amorphous InGaZnO4 of low density (5.53 g/cm³), O atom (bonded to 2 In and 2 Zn; 2.88 Å from the defect) at interstitial H (charge -1; as H on metal; nearest metals Ga at 1.6 Å, Zn at 1.7 Å, Ga at 3.1 Å, Ga at 3.1 Å and Ga at 3.1 Å) by r²SCAN (remark: not checked against measurements; a learned potential made the glass; usually not the lowest form at this charge; without the cell's charged background, about 0.2 eV higher per unit of positive charge; with the core hole its sign may differ) → O 1s binding energy shift in the initial-state approximation, relative to the O mean in the pristine film -0.05 eV, defect-induced initial-state shift in the O 1s binding energy of the same atom -0.09 eV